Task: estimate the LDA result for Ca2PtAu3 in R-3m.
Answer: density of states N(E) averaged over approximately EF ± 0.2 eV 0.448 states/eV per atom

Task: estimate the PBEsol result for Cd4SnSe5 in I4/mmm (+2% strain along [110], no Poisson relaxation).
Answer: density of states N(E) averaged over approximately EF ± 0.2 eV 0.184 states/eV per atom, E_strain 2.930 meV per atom and uniaxial stress (tension positive) 2.068 GPa